arsenic vacancy near the interface between HfO<sub>2</sub> and In-terminated InAs(001), 5.0 Å into the InAs from interface 1, the upper cation-terminated (001) face of InAs against HfO2, at a site bonded to 4 In by HISS (remark: one site in one model; the same calculation in HSE06 missed its lab check) => defect transition level (+3/+1) above E<sub>V</sub> of InAs 0.15 eV